DFT results

With r2SCAN+rVV10, we obtain for Os(0001) on Ta-ended TaN(0001) (ε-TaN structure) a work of separation (WoS) of 6.61 J m-2, an adhesion work (no more than twice the surface energy of the metal) of 6.61 J m-2, a contact angle (CA) of 35.6 deg and a metal–substrate distance of 1.99 angstrom.